According to r2SCAN on HSE06 geometries, the H_{i}-B_{Ge} complex in zinc blende GeSi (an ordered alloy, charge -1, spin 1/2, about C3v symmetry, nucleus: Ge with 4 Si at 2.40 to 2.41 Å, 5.87 Å from the atom with the most spin, mean of 3 alike) (remark: this charge is never the stable one; probably depends on the cell's size; the isotropic part lacks core polarization) has an isotropic ⁷³Ge hyperfine coupling a of -20.3 MHz and an axial ⁷³Ge hyperfine coupling b (A∥ = a + 2b) of -0.50 MHz.